crystal, symmetry, case, theory, remark, result
Ti2AlC, P63/mmc, "B migration by the interstitial mechanism, in the slowest direction, along [001]", PBEsol + harmonic transition-state theory on rescaled r²SCAN geometries and vibrations, not checked against measurements, "log10 diffusivity (m²/s, T = 100 °C) -44.0; log10 diffusivity (m²/s, T = 400 °C) -27.0; log10 diffusivity (m²/s, T = 800 °C) -19.2; diffusion E_a (local Arrhenius slope, 400 °C) 2.81 eV; base-10 logarithm of the Arrhenius prefactor for diffusion in m²/s at 400 °C -6.0"
additional F atom in a-Ta₃₆Si₁₄N₅₀, -, "average over simulation cells, without tunneling correction", r²SCAN + harmonic transition-state theory, not checked against measurements; a cell of the glass isn't fully settled; for H in metallic glasses such barriers are mostly above the measured ones; a learned potential made the glass; may be off by several orders of magnitude, base-10 logarithm of the diffusivity in m²/s at 25 °C -52.7; base-10 logarithm of the diffusivity in m²/s at 100 °C -43.4; base-10 logarithm of the diffusivity in m²/s at 400 °C -27.0
platinum dialuminide, No. 225, migration of the Cl interstitial, RPBE + harmonic transition-state theory on rescaled r²SCAN geometries and vibrations, "not checked against measurements; a lower, broken-up form of the interstitial isn't counted; an unconverged hop may be higher; the barrier differs much at the rougher settings that chose the path; most of the impurity would be trapped at vacancies, so a measured diffusivity would be lower", "log10 diffusivity (m²/s, T = 100 °C) -10.9; log10 diffusivity (m²/s, T = 400 °C) -9.6; log10 diffusivity (m²/s, T = 800 °C) -8.9; diffusion E_a (local Arrhenius slope, 400 °C) 0.23 eV; base-10 logarithm of the Arrhenius prefactor for diffusion in m²/s at 400 °C -7.9"
tantalum(III) nitride, No. 189, "migration of the H interstitial, parallel to [001] (direction of maximum diffusivity), quantum tunneling not included", RPBE + harmonic transition-state theory on rescaled r²SCAN geometries and vibrations, not checked against measurements, "log10 diffusivity (m²/s, T = 100 °C) -35.7; log10 diffusivity (m²/s, T = 400 °C) -22.3; log10 diffusivity (m²/s, T = 800 °C) -16.1; diffusion E_a (local Arrhenius slope, 400 °C) 2.23 eV; base-10 logarithm of the Arrhenius prefactor for diffusion in m²/s at 400 °C -5.6"
iridium, No. 225, migration of the P interstitial, r²SCAN+rVV10 + harmonic transition-state theory on rescaled r²SCAN geometries and vibrations, "not checked against measurements; the small cell strains the interstitial, raising its energy; the small cell strains the saddle, raising its energy; most of the impurity would be trapped at vacancies, so a measured diffusivity would be lower", "log10 diffusivity (m²/s, T = 100 °C) -37.3; log10 diffusivity (m²/s, T = 400 °C) -23.4; log10 diffusivity (m²/s, T = 800 °C) -17.0; diffusion E_a (local Arrhenius slope, 400 °C) 2.31 eV; base-10 logarithm of the Arrhenius prefactor for diffusion in m²/s at 400 °C -6.1"
tungsten monocarbide, No. 187, "migration of the H interstitial, parallel to [001] (direction of maximum diffusivity), quantum tunneling not included", RPBE + harmonic transition-state theory on rescaled r²SCAN geometries and vibrations, not checked against measurements, "log10 diffusivity (m²/s, T = 100 °C) -12.1; log10 diffusivity (m²/s, T = 400 °C) -9.1; log10 diffusivity (m²/s, T = 800 °C) -7.7; diffusion E_a (local Arrhenius slope, 400 °C) 0.51 eV; base-10 logarithm of the Arrhenius prefactor for diffusion in m²/s at 400 °C -5.3"
tantalum heminitride, No. 162, "migration of the H interstitial, excluding tunneling effects, slowest principal axis of D, parallel to [001]", PBEsol + harmonic transition-state theory on rescaled r²SCAN geometries and vibrations, not checked against measurements; reaching this path from the most stable site may cost more, "log10 diffusivity (m²/s, T = 100 °C) -19.7; log10 diffusivity (m²/s, T = 400 °C) -13.6; log10 diffusivity (m²/s, T = 800 °C) -10.9; diffusion E_a (local Arrhenius slope, 400 °C) 1.00 eV; base-10 logarithm of the Arrhenius prefactor for diffusion in m²/s at 400 °C -6.2"
additional H atom in a-Ti₃₇Al₂₇C₃₆, -, "average over simulation cells, without tunneling correction", PBEsol + harmonic transition-state theory on rescaled r²SCAN geometries and vibrations, not checked against measurements; for H in metallic glasses such barriers are mostly above the measured ones; a learned potential made the glass; may be off by several orders of magnitude, base-10 logarithm of the diffusivity in m²/s at 25 °C -22.0; base-10 logarithm of the diffusivity in m²/s at 100 °C -18.8; base-10 logarithm of the diffusivity in m²/s at 400 °C -13.2
additional O atom in a-Ta₅₀Si₂₀N₃₀, -, "average over simulation cells, without tunneling correction", PBEsol + harmonic transition-state theory on rescaled r²SCAN geometries and vibrations, "not checked against measurements; the glass itself settled at a site, which makes this unsure; for H in metallic glasses such barriers are mostly above the measured ones; a learned potential made the glass; may be off by several orders of magnitude", base-10 logarithm of the diffusivity in m²/s at 25 °C -43.3; base-10 logarithm of the diffusivity in m²/s at 100 °C -35.9; base-10 logarithm of the diffusivity in m²/s at 400 °C -22.9
copper, No. 225, "migration of the H interstitial, excl. tunneling effects", PBEsol + harmonic transition-state theory on rescaled r²SCAN geometries and vibrations, the same calculation in r2SCAN missed its lab check on activation energies, "log10 diffusivity (m²/s, T = 100 °C) -12.4; log10 diffusivity (m²/s, T = 400 °C) -9.7; log10 diffusivity (m²/s, T = 800 °C) -8.4; diffusion E_a (local Arrhenius slope, 400 °C) 0.46 eV; base-10 logarithm of the Arrhenius prefactor for diffusion in m²/s at 400 °C -6.2"
IrSi, Pnma, "O migration by the interstitial mechanism, in the fastest direction, along [010]", PBEsol + harmonic transition-state theory on rescaled r²SCAN geometries and vibrations, "not checked against measurements; one hop wasn't confirmed by a DFT saddle, so a barrier may be higher; most of the impurity would be trapped at vacancies, so a measured diffusivity would be lower", "log10 diffusivity (m²/s, T = 100 °C) -8.9; log10 diffusivity (m²/s, T = 400 °C) -8.0; log10 diffusivity (m²/s, T = 800 °C) -7.6; diffusion E_a (local Arrhenius slope, 400 °C) 0.14 eV; base-10 logarithm of the Arrhenius prefactor for diffusion in m²/s at 400 °C -7.0"
platinum, No. 225, migration of the N interstitial, RPBE + harmonic transition-state theory on rescaled r²SCAN geometries and vibrations, "the same calculation in r2SCAN missed its lab check on diffusivities; run without spin, though r2SCAN would give the crystal moments", "log10 diffusivity (m²/s, T = 100 °C) -27.6; log10 diffusivity (m²/s, T = 400 °C) -18.1; log10 diffusivity (m²/s, T = 800 °C) -13.6; diffusion E_a (local Arrhenius slope, 400 °C) 1.59 eV; base-10 logarithm of the Arrhenius prefactor for diffusion in m²/s at 400 °C -6.2"